First-principles data

Rb3PbPu3Se8 in R-3m | r2SCAN+rVV10 | density of states at the Fermi energy 0.59 per eV per atom
SrIr in P6<sub>3</sub>/mmc, no. 194 | r2SCAN+rVV10 | density of states at the Fermi energy 0.73 per eV per atom
ScTiGa2 in P4/mmm | r²SCAN | density of states at the Fermi energy 0.36 per eV per atom
Zr2TiNb in Fm-3m | r²SCAN | density of states at the Fermi energy 1.04 per eV per atom